Simulation summary

crystal; system; method; remark; result
gaseous Rh(CO)(CNMe); name: carbonyl(methyl isocyanide)rhodium; ωB97M-V//ωB97X-D3(BJ); -; "Rh 4d contribution to the orbital from which the electron is removed in vertical ionisation 56 %; Rh 5s contribution to the orbital from which the electron is removed in vertical ionisation 37 %; C 2p contribution to the orbital from which the electron is removed in vertical ionisation 4 %; root-mean-square orbital radius r_rms of the electron removed by vertical ionization 1.5 Å"
gaseous Rh(CO)3; name: tricarbonylrhodium; ωB97M-V//ωB97X-D3(BJ); -; "Rh 4d contribution to the orbital from which the electron is removed in vertical ionisation 39 %; C 2p contribution to the orbital from which the electron is removed in vertical ionisation 22 %; C 2s contribution to the orbital from which the electron is removed in vertical ionisation 14 %; O 2p contribution to the orbital from which the electron is removed in vertical ionisation 10 %; Rh 5s contribution to the orbital from which the electron is removed in vertical ionisation 7 %; fraction of the vertically ionized orbital outside the occupied free-atom shells 7 %"
gaseous Rh(NH2)2; name: diamidorhodium; ωB97M-V//ωB97X-D3(BJ); spin-contaminated; "Rh 4d contribution to the orbital from which the electron is removed in vertical ionisation 59 %; Rh 5s contribution to the orbital from which the electron is removed in vertical ionisation 27 %; N 2p contribution to the orbital from which the electron is removed in vertical ionisation 11 %; root-mean-square orbital radius r_rms of the electron removed by vertical ionization 1.4 Å"
gaseous Rh(hfac)(C2H4)2; name: bis(ethylene)(hexafluoroacetylacetonato)rhodium; ωB97M-V//ωB97X-D3(BJ); -; "Rh 4d contribution to the orbital from which the electron is removed in vertical ionisation 87 %; Rh 5s contribution to the orbital from which the electron is removed in vertical ionisation 4 %; root-mean-square orbital radius r_rms of the electron removed by vertical ionization 1.2 Å"